First-principles data

vacant Ga site near the interface of Al<sub>2</sub>O<sub>3</sub> on a GaAs(001) substrate with Ga termination, 6.1 Å into the GaAs from interface 1, the upper cation-terminated (001) face of GaAs against Al2O3, at a site bonded to 4 As, Fermi level at the VBM of GaAs, against α-Ga by DFT-HSE06 (remark: one site in one model; not converged with the cell's size; a broken-symmetry spin state; a hybrid's energy for a metal is a doubtful reference; not checked against measurements) => defect formation energy in charge state -1 4.32 eV
SiBrCH<sub>3</sub> on the Mo/Si-terminated (110) surface of tetragonal MoSi<sub>2</sub> by r²SCAN+rVV10//rev-vdW-DF2 (remark: the same calculation in rev-vdW-DF2 missed its lab check; some starts fell apart, so it may be short-lived) => ΔE<sub>f</sub> [CH<sub>4</sub>(g)/SiH<sub>4</sub>(g)/HBr(g)/H<sub>2</sub>(g) reference] -1.56 eV
NH<sub>2</sub>NH on the hfac-covered Ru(0001) surface (1.3 hfac nm⁻²), 1.59 nm² cell, hfac: hexafluoroacetylacetonate by optB88-vdW//rev-vdW-DF2 (remark: the same calculation in rev-vdW-DF2 missed its lab check on clean surfaces) => reaction energy of formation from gaseous NH<sub>3</sub> and gaseous H<sub>2</sub> -0.38 eV
near-interface P_In in an Al<sub>2</sub>O<sub>3</sub>/InP(001) stack with an In-terminated InP surface, 0.4 Å into the InP from interface 1, the upper cation-terminated (001) face of InP against Al2O3, at a site bonded to 3 O + 2 P, Fermi level at the VBM of InP, against black P and tetragonal In by DFT-HSE06 (remark: one site in one model; a charge may be bound only by the small cell; a hybrid's energy for a metal is a doubtful reference; not checked against measurements) => defect formation energy in charge state 0 1.86 eV
Rh(EtCp) adsorbed on Rh(100) by r²SCAN+rVV10//rev-vdW-DF2 (remark: the same calculation in rev-vdW-DF2 missed its lab check) => formation energy referenced to solid Rh and gas-phase CH<sub>4</sub> and H<sub>2</sub> 5.90 eV
interstitial O in amorphous InGaZnO4 of low density (5.53 g/cm³), at a site where it rests at charge 0 as a peroxide ion, with O bonded to Ga at 1.87 Å, Zn at 1.95 Å, and O bonded to Zn at 1.96 Å, Zn at 2.19 Å, Fermi level at the conduction band minimum, against ½O2 by DD-PBE0 (remark: a learned potential made the glass; not checked against measurements, and a related check on crystals missed; a single hole may be bound too weakly; one site in one model) => formation energy in charge state -1 -0.79 eV
HCOO adsorbed on Ir(111) precovered with 1.2 (EtCp) per nm², 1.61 nm² cell by RPBE//rev-vdW-DF2 (remark: the same calculation in rev-vdW-DF2 missed its lab check on clean surfaces) => formation energy referenced to gas-phase H<sub>2</sub>O, CH<sub>4</sub> and H<sub>2</sub> 2.13 eV
AlH(N(CH3)2) adsorbed on Al/Cu-terminated θ-CuAl2(101) by rev-vdW-DF2 (remark: this method missed its lab check) => formation energy taking Al(s), CH<sub>4</sub>(g), NH<sub>3</sub>(g) and H<sub>2</sub>(g) as the reference states 0.63 eV
Ge_Si near the a-SiO<sub>2</sub>/a-InGaZnO<sub>4</sub> interface, 0.2 Å into the amorphous SiO2 from interface 2, at a site bonded to 4 O, Fermi level at the VBM of amorphous InGaZnO4, against Ge and Si by DFT-HSE06 (remark: one site in one model; not checked against measurements) => defect formation energy in charge state 0 3.54 eV
interstitial H near the SiO<sub>2</sub>/4H-SiC interfaces on both polar faces (model 3), 3.1 Å into the amorphous SiO2 from interface 1, the Si face, (0001), of 4H-SiC against SiO2, bonded to 1 O at charge +1, bonded to 1 Si at charge -1, Fermi level at the VBM of 4H-SiC, against H2 molecules by HISS (remark: one site in one model; not checked against measurements) => defect formation energy in charge state -1 3.86 eV
CH<sub>3</sub>CH<sub>2</sub>O on CO-precovered Mo(110) (10.7 CO/nm²), surface cell area 1.12 nm² by RPBE//rev-vdW-DF2 (remark: the same calculation in rev-vdW-DF2 missed its lab check on clean surfaces) => formation energy referenced to gas-phase CH<sub>4</sub>, H<sub>2</sub>O and H<sub>2</sub> 2.64 eV, ΔΔE_ads vs. clean surface (positive = weaker binding) 1.68 eV
extra boron atom in an interstitial position near the (001) Si/SiO<sub>2</sub> boundary (atomistic model 2), 0.6 Å into the Si from interface 1, bonded to 2 O + 1 Si at charge +1, bonded to 2 O + 1 Si at charge -1, Fermi level at the VBM of Si, against α-rhombohedral B by DFT-r2SCAN (remark: one site in one model; includes a wider rearrangement of the stack; not converged with the cell's size; not checked against measurements) => defect formation energy in charge state +1 1.14 eV, defect formation energy in charge state 0 1.25 eV, defect formation energy in charge state -1 2.16 eV
adsorbed CH<sub>3</sub>N(CH<sub>2</sub>)NH on Pt(111) by rev-vdW-DF2 (remark: this method missed its lab check) => formation energy referenced to gas-phase CH<sub>4</sub>, NH<sub>3</sub> and H<sub>2</sub> 2.57 eV
interstitial O near the interface of amorphous Al2O3 on amorphous InGaZnO4, 6.0 Å into the amorphous InGaZnO4 from interface 2, bonded to 2 O at charge +2, bonded to 1 Ga + 3 In + 1 Zn at charge -2, Fermi level at the VBM of amorphous InGaZnO4, against O2 molecules by DFT-HSE06 (remark: one site in one model; includes a wider rearrangement of the stack; not converged with the cell's size; not checked against measurements) => defect formation energy in charge state +2 -1.29 eV, defect formation energy in charge state -2 4.65 eV
Al(dmap)(CH3) adsorbed on Al/Cu-terminated η2-CuAl(001) (axes b < c < a), dmap: 1-dimethylamino-2-propoxide by rev-vdW-DF2 (remark: this method missed its lab check) => reaction energy of formation from solid aluminum and the gases CH<sub>4</sub>, H<sub>2</sub>O, NH<sub>3</sub> and H<sub>2</sub> 2.10 eV
SiCl on Si-terminated Mo<sub>3</sub>Si(110) with 8.9 C atoms per nm² preadsorbed, surface cell area 1.35 nm² by rev-vdW-DF2 (remark: this method missed its lab check on clean surfaces; the surface itself rearranges; the layer rearranges into a higher form than its reference, and a lower one may exist; may include a further rebuilding of the surface) => formation energy referenced to gas-phase SiH<sub>4</sub>, HCl and H<sub>2</sub> -0.93 eV